Simulation summary

compound  system  theory  remark  energy of the conduction valley at 0.21 of the way from Γ to Z relative to the band edge (undoped host) [eV]  change on doping in the energy of the conduction valley at 0.21 of the way from Γ to Z relative to the band edge [eV]  energy of the conduction valley at R relative to the band edge (undoped host) [eV]  change on doping in the energy of the conduction valley at R relative to the band edge [eV]
InAlP$_{2}$, P-4m2 phase, with 1.56% of P replaced by O (3.4 × 10^20 cm^-3)  ordered alloy, neutral dopants in a periodic supercell, undoped r2SCAN lattice parameters, without SOC  TASK on r²SCAN geometries  not checked against measurements  0.113  -0.008  0.117  0.026
InAlP$_{2}$:Cd (P-4m2, [Cd] = 6.8×10²⁰ cm⁻³, 6.25% of Al sites)  ordered alloy, neutral dopants in a periodic supercell, undoped r2SCAN lattice parameters, without SOC  HSE06 on r²SCAN geometries  not checked against measurements  0.135  -0.016  0.323  -0.030
InAlP2 (P-4m2) with Cd on 6.25% of the In sites (6.8×10²⁰ cm⁻³)  ordered alloy, periodic array of neutral dopants, at the undoped r2SCAN lattice, no spin-orbit coupling  DFT (r2SCAN)  not checked against measurements  0.133  0.002  0.264  0.006
InAlP$_{2}$ in the P-4m2 structure with 12.5% Be occupancy of the In sublattice (1.4×10²¹ cm⁻³)  ordered alloy, neutral dopants in a periodic supercell, undoped r2SCAN lattice parameters, without SOC  DFT (r2SCAN)  not checked against measurements  0.133  -0.026  0.264  -0.014
InAlP$_{2}$ in the P-4m2 structure with 12.5% Be occupancy of the Al sublattice (1.4×10²¹ cm⁻³)  ordered alloy, neutral dopants in a periodic supercell, undoped r2SCAN lattice parameters, without SOC  TASK on r²SCAN geometries  not checked against measurements  0.108  -0.028  0.102  -0.075